DFT results

| Compound | Space group | Theory | Calculated onset above band gap [eV] | Onset of direct absorption at 10 per μm [eV] | Direct absorption at 589 nm [per μm] | Efficiency of an ideal solar cell 0.5 μm thick by direct absorption [%] |
|---|---|---|---|---|---|---|
| monoclinic Li2PbSnSeS3 | #8 | r²SCAN shifted to the HSE06 gap + SOC | 0.08 | 2.74 | 0.00 | 17.3 |
| rhombohedral Sb2Se2S | #160 | r²SCAN+rVV10 shifted to the HSE06 gap | 0.23 | 1.39 | 50 | 20.1 |
| trigonal SrZnAsH | #156 | r²SCAN shifted to the HSE06 gap | 0.25 | 2.67 | 0.00 | 14.9 |
| LiAgCuCl4 | Imma | r²SCAN shifted to the HSE06 gap | 0.15 | 2.40 | 1.3 | 20.0 |